[RPBE-D3//r²SCAN+rVV10] NbCl₅ adsorbed on silanol-terminated α-cristobalite SiO₂(101), 4.9 single (non-geminal) silanols per nm², coverage 0.61 per nm², intact (remark: the same calculation in r2SCAN+rVV10 missed its lab check): adsorption energy E_ads (negative = exothermic) = -0.75 eV
[ωB97M-V//r²SCAN+rVV10] trifluoroacetylacetone (enol) adsorbed on Si(100)-(2×1), with one H on each dimer atom, coverage 0.85 per nm², intact (remark: not checked against measurements; at best metastable, as a reacted form is lower in r2SCAN+rVV10): adsorption energy E_ads (negative = exothermic) = -0.46 eV